Formula; Theory; Remark; Result
tungsten disilicide (110) [I4/mmm] covered by ZrRu (111) [Pm-3m]; r2SCAN+rVV10; -; "work of separation 4.90 J/m²; shortest distance across 2.37 Å; contact potential -0.25 eV"
aluminum fluoride (0001) [R-3c] covered by antimony (0001) [R-3m]; r2SCAN+rVV10; this method failed a lab check: work of separation; work of separation 0.17 J/m²
barium metaniobate (001) [C2221] covered by yttrium monosilicide (010) [Cmcm]; r2SCAN+rVV10; this method failed a lab check: work of separation; work of separation 2.20 J/m²
copper aluminum diselenide (110) [I-42d] covered by aluminum arsenide (110) [F-43m], lattice match 3; r2SCAN+rVV10; -; "work of separation 0.51 J/m²; shortest distance across 2.29 Å; interface dipole -0.06 eV"
lanthanum yttrium oxide (100) [Pnma] covered by YGe (010) [Cmcm]; r2SCAN+rVV10; this method failed a lab check: work of separation; work of separation 1.39 J/m²
Ag2BaS2 (0001) [P-3m1] covered by CaAgAs (10-10) [P-62m]; r2SCAN+rVV10; -; "work of separation 1.39 J/m²; shortest distance across 2.67 Å; interface dipole -1.41 eV"
P63/mmc La(0001) on R-3m KTbS2(10-14); r2SCAN+rVV10; this method failed a lab check: work of separation; work of separation 0.87 J/m²
aluminum (111)/lead tungstate (101) (scheelite structure); r2SCAN+rVV10; this method failed its lab check; "work of separation 0.58 J/m²; work of adhesion (at most twice the metal's surface energy) 0.58 J/m²; contact angle 116 degrees"